Simulation summary

## CsPbI3 (Cmcm), on the lattice of TlPbI3
AM05 results
electron effective mass: 0.43 mₑ

## trigonal Cd₅BeS₅Te (P3m1)
hybrid DFT (HSE06) results
electron effective mass: 0.17 mₑ

## rhombohedral RbLaS₂ (R3̄m)
WC results
electron effective mass: 0.65 mₑ

## BaCuPS4 (I-4)
LAK results
electron effective mass: 1.55 mₑ

## tetragonal MgTiO₃ (I4/m)
DFT (PBEsol) results
remark: doubtful
electron effective mass: 6.48 mₑ

## triclinic C₃H₃N₇O₃ (P1̄), (100) plane strained biaxially by +0.8%
r²SCAN+D3(BJ) results
electron effective mass: 9.26 mₑ

## monoclinic Pb₂BiNbO₆ (C2/m)
DFT (r2SCAN) results
electron effective mass: 0.47 mₑ

## rhombohedral TlIBr₆ (R3̄m)
DFT (PBEsol) results
electron effective mass: 0.35 mₑ